First-principles data

formula, space group, case, theory, result
Mg2O4SnZn, I4mm, -, AM05, calculated smallest direct gap 2.331 eV
MgSc2C2, P-6m2, -1% biaxial strain in the (0001) plane, AM05, atomic volume 15.1 Å3/atom